DFT results

Si₀.₅Ge₀.₅(100) with every Si–Ge dimer saturated by OH (on Si) and H (on Ge), adjacent dimers in a row oppositely oriented, surface Si atom (bonded to O, Si and 2 Ge, and to N of the adsorbate; 1.1 Å below the adsorbate-free surface's top heavy atom) beside intact adsorbed Hf(NMe2)4, coverage 0.82 per nm²; r²SCAN+rVV10 (remark: one random arrangement of the alloy; at best metastable, as a reacted form is lower); internuclear distance of the silicon-oxygen bond 1.86 Å; bond distance R(Si–Si) 2.40 Å; min. Si-Ge bond distance 2.50 Å; max. Si-Ge bond distance 2.60 Å; silicon–nitrogen bond distance to the adsorbate 1.90 Å